Zr(CH<sub>3</sub>C(CH<sub>2</sub>)CH<sub>3</sub>)Cl<sub>3</sub>(ads) → ZrCl<sub>3</sub>(ads) + CH<sub>3</sub>C(CH<sub>2</sub>)CH<sub>3</sub>(ads) on D0₂₃ ZrAl<sub>3</sub>(110) (Al-terminated) | harmonic transition-state theory on rev-vdW-DF2 (remark: this method missed its lab check on barriers) | log10 of the forward rate constant in s⁻¹ at 200 °C 0.9 | log10 of the forward rate constant in s⁻¹ at 300 °C 3.1 | log10 of the forward rate constant in s⁻¹ at 400 °C 4.7 | log10(k<sub>rev</sub>/s⁻¹) at 300 °C, per site at unit coverages 6.4
the reaction RuCl(CO)3* + AlH3Cl* → RuHCl(CO)3* + AlH2Cl* on Al/Ru-terminated RuAl(110) | harmonic transition-state theory on optB88-vdW//rev-vdW-DF2 (remark: the same calculation in rev-vdW-DF2 missed its lab check on barriers; further bonds break past the saddle) | log10 of the forward rate constant in s⁻¹ at 200 °C, per site at unit coverages 8.0 | log10 of the forward rate constant in s⁻¹ at 300 °C, per site at unit coverages 9.1 | log10 of the forward rate constant in s⁻¹ at 400 °C, per site at unit coverages 9.8 | log10(k<sub>rev</sub>/s⁻¹) at 300 °C, per site at unit coverages 4.4
CC(O)CHC(O)O* dissociation into OC(O)CHCO* and C* on Rh(100) | harmonic transition-state theory on optB88-vdW//rev-vdW-DF2 (remark: the same calculation in rev-vdW-DF2 missed its lab check on barriers) | log10 of the forward rate constant in s⁻¹ at 200 °C 3.8 | log10 of the forward rate constant in s⁻¹ at 300 °C 5.5 | log10 of the forward rate constant in s⁻¹ at 400 °C 6.7 | log10(k<sub>rev</sub>/s⁻¹) at 300 °C, per site at unit coverages -2.1
MoI<sub>4</sub>(a) → MoI<sub>3</sub>(a) + I(a) on Si-terminated t-MoSi<sub>2</sub>(112) predosed to a coverage of 8.1 Cl atoms/nm², lateral cell area: 1.24 nm² | harmonic transition-state theory on RPBE//rev-vdW-DF2 (remark: the surface itself rearranges; it may split as it lands; the layer has a lower arrangement that the search missed; the layer rearranges into a higher form than its reference, and a lower one may exist; may include a further rebuilding of the surface; no saddle, and the path may rise further; may be too fast, as any rise to the separated fragments isn't counted; the reactant is unbound in this method, so this means little) | log10 of the forward rate constant in s⁻¹ at 200 °C -21.1 | log10 of the forward rate constant in s⁻¹ at 300 °C -15.4 | log10 of the forward rate constant in s⁻¹ at 400 °C -11.4
breakup of surface-bound Ir(CH<sub>2</sub>CHCH<sub>2</sub>)(CO)<sub>3</sub> into adsorbed Ir(CO)<sub>3</sub> and CH<sub>2</sub>CHCH<sub>2</sub> fragments on the (111) face of iridium already carrying 5.6 CO per square nanometer, lateral cell area: 1.61 nm² | harmonic transition-state theory on r²SCAN+rVV10//rev-vdW-DF2 (remark: the same calculation in rev-vdW-DF2 missed its lab check on clean surfaces' barriers; a bond is so stretched that an adsorbate may be little more than its pieces; a ligand is bound by another atom than usual; an adsorbed state may be short-lived; the barrier may be far too high, as the path may not begin at the reactant's lowest pose; may be too fast, as any rise to the separated fragments isn't counted) | log10 of the forward rate constant in s⁻¹ at 200 °C 0.7 | log10 of the forward rate constant in s⁻¹ at 300 °C 2.8 | log10 of the forward rate constant in s⁻¹ at 400 °C 4.3
bond-breaking step HCOOH* → CHOH* + O* on fluorine-precovered molybdenum (321), 10.8 F nm⁻², lateral cell area: 1.11 nm² | harmonic transition-state theory on optB88-vdW//rev-vdW-DF2 (remark: the same calculation in rev-vdW-DF2 missed its lab check on clean surfaces' barriers) | log10 of the forward rate constant in s⁻¹ at 200 °C 8.8 | log10 of the forward rate constant in s⁻¹ at 300 °C 9.3 | log10 of the forward rate constant in s⁻¹ at 400 °C 9.7 | log10(k<sub>rev</sub>/s⁻¹) at 300 °C, per site at unit coverages 4.8
reaction Si2H6* → SiH3SiH2* + H* on Si-terminated PtSi(011) (axes b < a < c) precovered with 4.4 PF3 per nm², lateral cell area: 1.58 nm² | harmonic transition-state theory on optB88-vdW//rev-vdW-DF2 (remark: the same calculation in rev-vdW-DF2 missed its lab check on clean surfaces' barriers; the layer rearranges into a lower form than its reference; the layer has a lower arrangement that the search missed; the barrier may be too high, as the path starts above the reactants' lowest state; counts from the reactant's rearranged layer; the top may be too high, as its layer is in a higher form than the reactant's; the search may have missed a lower arrangement of the layer) | log10 of the forward rate constant in s⁻¹ at 200 °C -3.0 | log10 of the forward rate constant in s⁻¹ at 300 °C -0.5 | log10 of the forward rate constant in s⁻¹ at 400 °C 1.2
reaction AlH(CH3)2* → AlH(CH3)* + CH3* on Al-terminated γ-TiAl(110) precovered with 10.2 CH3 per nm², lateral cell area: 1.37 nm² | harmonic transition-state theory on rev-vdW-DF2 (remark: this method missed its lab check on clean surfaces' barriers; the surface itself rearranges; an adsorbed state may be short-lived; it may split as it lands; the layer has a lower arrangement that the search missed; the layer rearranges into a higher form than its reference, and a lower one may exist; may include a further rebuilding of the surface; may be too fast, as any rise to the separated fragments isn't counted) | log10 of the forward rate constant in s⁻¹ at 200 °C -20.4 | log10 of the forward rate constant in s⁻¹ at 300 °C -14.9 | log10 of the forward rate constant in s⁻¹ at 400 °C -11.1
elementary step SiClF<sub>2</sub>* → SiClF* + F* on the Si-terminated ZrSi<sub>2</sub>(021) surface, axes c < a < b | harmonic transition-state theory on r²SCAN+rVV10//rev-vdW-DF2 (remark: the same calculation in rev-vdW-DF2 missed its lab check on barriers) | log10 of the forward rate constant in s⁻¹ at 200 °C 0.6 | log10 of the forward rate constant in s⁻¹ at 300 °C 2.6 | log10 of the forward rate constant in s⁻¹ at 400 °C 4.0 | log10(k<sub>rev</sub>/s⁻¹) at 300 °C, per site at unit coverages 1.7
reaction Al(Me-amd)Cl2* → AlCl2* + Me-amd* on Al/Cu-terminated η2-CuAl(001) (axes b < c < a), Me-amd: N,N'-dimethylacetamidinate | harmonic transition-state theory on r²SCAN+rVV10//rev-vdW-DF2 (remark: the same calculation in rev-vdW-DF2 missed its lab check on barriers) | log10 of the forward rate constant in s⁻¹ at 200 °C 10.7 | log10 of the forward rate constant in s⁻¹ at 300 °C 11.1 | log10 of the forward rate constant in s⁻¹ at 400 °C 11.4 | log10(k<sub>rev</sub>/s⁻¹) at 300 °C, per site at unit coverages 10.7 | log10 γ at 300 °C, γ = reaction probability per gas-surface collision 0.0
surface reaction Al(CH<sub>3</sub>)<sub>2</sub>Cl(ads) → Al(CH<sub>3</sub>)<sub>2</sub>(ads) + Cl(ads) on Al/Ir-terminated IrAl(110) initially covered with 9.8 F adatoms per nm², lateral cell area: 1.02 nm² | harmonic transition-state theory on optB88-vdW//rev-vdW-DF2 (remark: the same calculation in rev-vdW-DF2 missed its lab check on clean surfaces' barriers; the surface itself rearranges; the layer rearranges into a higher form than its reference, and a lower one may exist; an adsorbed state may be short-lived; it may split as it lands; the layer has a lower arrangement that the search missed; the saddle has no imaginary mode on a rigid slab; the search may have missed a lower arrangement of the layer; may include a further rebuilding of the surface; may be too fast, as any rise to the separated fragments isn't counted) | log10 of the forward rate constant in s⁻¹ at 200 °C 11.7 | log10 of the forward rate constant in s⁻¹ at 300 °C 11.8 | log10 of the forward rate constant in s⁻¹ at 400 °C 11.8
reaction SiH3CH3* → CH3* + SiH3* on Si-terminated IrSi(011) (axes b < a < c) precovered with 4.4 PF3 per nm², lateral cell area: 1.57 nm² | harmonic transition-state theory on rev-vdW-DF2 (remark: this method missed its lab check on clean surfaces' barriers) | log10 of the forward rate constant in s⁻¹ at 200 °C -8.8 | log10 of the forward rate constant in s⁻¹ at 300 °C -5.5 | log10 of the forward rate constant in s⁻¹ at 400 °C -3.2 | log10 γ (reaction probability per gas-phase collision with the surface, no blocking by the layer, 300 °C) -18.5
reaction Ni(CH3NC(CH3)NCH2)(Me-amd)* → Ni(Me-amd)* + CH3NC(CH3)NCH2* on Al-terminated NiAl(100), Me-amd: N,N'-dimethylacetamidinate | harmonic transition-state theory on r²SCAN+rVV10//rev-vdW-DF2 (remark: the same calculation in rev-vdW-DF2 missed its lab check on barriers; an earlier saddle may be higher) | log10 of the forward rate constant in s⁻¹ at 200 °C 1.8 | log10 of the forward rate constant in s⁻¹ at 300 °C 3.6 | log10 of the forward rate constant in s⁻¹ at 400 °C 4.9 | log10(k<sub>rev</sub>/s⁻¹) at 300 °C, per site at unit coverages 0.0
CHNH<sub>2</sub>* → CNH<sub>2</sub>* + H* on θ-CuAl<sub>2</sub>(101) (Al/Cu-terminated) | harmonic transition-state theory on optB88-vdW//rev-vdW-DF2 (remark: the same calculation in rev-vdW-DF2 missed its lab check on barriers) | log10 of the forward rate constant in s⁻¹ at 200 °C 2.8 | log10 of the forward rate constant in s⁻¹ at 300 °C 4.8 | log10 of the forward rate constant in s⁻¹ at 400 °C 6.2 | log10(k<sub>rev</sub>/s⁻¹) at 300 °C, per site at unit coverages 7.4
the reaction SiClF3* → SiF3* + Cl* on Si/Ti-terminated Ti5Si3(0001) | harmonic transition-state theory on RPBE//rev-vdW-DF2 (remark: the program warned about an electronic state) | log10 of the forward rate constant in s⁻¹ at 200 °C 9.9 | log10 of the forward rate constant in s⁻¹ at 300 °C 10.5 | log10 of the forward rate constant in s⁻¹ at 400 °C 10.9 | log10(k<sub>rev</sub>/s⁻¹) at 300 °C, per site at unit coverages -4.7 | log10 γ at 300 °C, γ = reaction probability per gas-surface collision -0.3
Si<sub>2</sub>Cl<sub>6</sub>* → 2 SiCl<sub>3</sub>* on Si-terminated CoSi<sub>2</sub>(111) with 1.8 PF<sub>3</sub>/nm² preadsorbed, lateral cell area: 1.12 nm² | harmonic transition-state theory on optB88-vdW//rev-vdW-DF2 (remark: the same calculation in rev-vdW-DF2 missed its lab check on clean surfaces' barriers; a lower path, on which other bonds change too, may exist; only an estimate, as no saddle converged; may be too fast, as any rise to the separated fragments isn't counted) | log10 of the forward rate constant in s⁻¹ at 200 °C -9.9 | log10 of the forward rate constant in s⁻¹ at 300 °C -6.0 | log10 of the forward rate constant in s⁻¹ at 400 °C -3.3 | log10 γ (reaction probability per gas-phase collision with the surface, no blocking by the layer, 300 °C) -16.1
H elimination from adsorbed cyclo[C(CH<sub>3</sub>)N(CH<sub>3</sub>)SiH<sub>2</sub>N(CH<sub>3</sub>)] to cyclo[C(CH<sub>3</sub>)N(CH<sub>3</sub>)SiHN(CH<sub>3</sub>)]* and H* on the NiSi(010) surface terminated by both Ni and Si (axes b < a < c) | harmonic transition-state theory on RPBE//rev-vdW-DF2 | log10 of the forward rate constant in s⁻¹ at 200 °C 9.1 | log10 of the forward rate constant in s⁻¹ at 300 °C 9.8 | log10 of the forward rate constant in s⁻¹ at 400 °C 10.4 | log10(k<sub>rev</sub>/s⁻¹) at 300 °C, per site at unit coverages 8.0
reaction AlH2(dmap)* → AlH(dmap)* + H* on Al-terminated Ni2Al3(10-11), dmap: 1-dimethylamino-2-propoxide | harmonic transition-state theory on rev-vdW-DF2 (remark: this method missed its lab check on barriers) | log10 of the forward rate constant in s⁻¹ at 200 °C 8.4 | log10 of the forward rate constant in s⁻¹ at 300 °C 9.3 | log10 of the forward rate constant in s⁻¹ at 400 °C 9.9 | log10(k<sub>rev</sub>/s⁻¹) at 300 °C, per site at unit coverages 9.2 | log10 γ at 300 °C, γ = reaction probability per gas-surface collision 0.0
reaction Ni(CH2CHCH2)(Cp)* → Ni(cyclo[CCHCHCHCH])(CH2CHCH2)* + H* on Ni-terminated δ-Ni2Si(100) (axes b < a < c) precovered with 3.8 Cl per nm², lateral cell area: 1.05 nm² | harmonic transition-state theory on r²SCAN+rVV10//rev-vdW-DF2 (remark: the same calculation in rev-vdW-DF2 missed its lab check on clean surfaces' barriers; the layer rearranges into a higher form than its reference, and a lower one may exist; may be too fast, as any rise to the separated fragments isn't counted) | log10 of the forward rate constant in s⁻¹ at 200 °C 0.8 | log10 of the forward rate constant in s⁻¹ at 300 °C 3.0 | log10 of the forward rate constant in s⁻¹ at 400 °C 4.6 | log10 γ (reaction probability per gas-phase collision with the surface, no blocking by the layer, 300 °C) 0.0
the reaction SiHCl3* → SiCl3* + H* on Si-terminated Mo3Si(110) precovered with 14.8 F per nm², 1.35 nm² cell | harmonic transition-state theory on rev-vdW-DF2 (remark: this method missed its lab check on clean surfaces' barriers; the surface itself rearranges; the layer rearranges into a lower form than its reference; the layer has a lower arrangement that the search missed; counts from the reactant's rearranged layer; the top may be too high, as its layer is in a higher form than the reactant's; may include a further rebuilding of the surface; the barrier may be too low, as DFT didn't follow the whole path) | log10 of the forward rate constant in s⁻¹ at 200 °C -2.9 | log10 of the forward rate constant in s⁻¹ at 300 °C -0.4 | log10 of the forward rate constant in s⁻¹ at 400 °C 1.4
reaction Hf(CpH)Cl* → Hf(CpH)* + Cl* on Hf/N-terminated HfN(100) | harmonic transition-state theory on optB88-vdW//rev-vdW-DF2 (remark: the same calculation in rev-vdW-DF2 missed its lab check on barriers) | log10 of the forward rate constant in s⁻¹ at 200 °C 3.3 | log10 of the forward rate constant in s⁻¹ at 300 °C 4.9 | log10 of the forward rate constant in s⁻¹ at 400 °C 6.1 | log10(k<sub>rev</sub>/s⁻¹) at 300 °C, per site at unit coverages 9.2
reaction Ru(CH3)Cp(CO)2* → Ru(cyclo[CCHCHCHCH])(CH3)(CO)2* + H* on Ru(0001) precovered with 10.1 H per nm², lateral cell area: 1.59 nm² | harmonic transition-state theory on RPBE//rev-vdW-DF2 (remark: the search may have missed a lower arrangement of the layer; may be too fast, as any rise to the separated fragments isn't counted) | log10 of the forward rate constant in s⁻¹ at 200 °C 7.0 | log10 of the forward rate constant in s⁻¹ at 300 °C 8.1 | log10 of the forward rate constant in s⁻¹ at 400 °C 8.8 | log10 γ (reaction probability per gas-phase collision with the surface, no blocking by the layer, 300 °C) -11.4